Computed values

monoclinic Mg2 Na3 Sb1 Se6 (C2/m, no. 12) / r2SCAN / shortest Sb–Se distance 2.67 Å / shortest Mg–Se distance 2.75 Å / shortest Na–Se distance 2.96 Å